Simulation summary

Formula	Symmetry	Method	Static εr	experiment
Ta2ZnO6	P-3	HSE06	35.6	Ta2ZnO6 (Pbcn): static permittivity 38 (ceramic, microwave frequency)
ZnMgSiO4	Pnma	r2SCAN	8.5	-
MoO2H	Pmn21	r2SCAN+U, with HSE06's ε∞	9.7	-
WMgO4	C2/m	r2SCAN+U	6.7	WMgO4 (P2/c): static permittivity 18 (298 K, component eps11, 5-500 kHz)
TiV2O7	R-3	r2SCAN+U	37.6	-
Rb4Re2O9	P1	r2SCAN0	6.1	-
TiCuGdLaO6	P-1	r2SCAN+U, with HSE06's ε∞	30.9	-
TaScO4	I-4m2	r2SCAN	33.7	-
Lu2GeO5	Pnnm	r2SCANh	7.6	-
TaO2Br	P6/mmm	r2SCAN	20.8	-
In2Al3As5	C2	r2SCANh	11.4	-
Cr4Ti5GeO18	P-1	HSEsol	25.1	-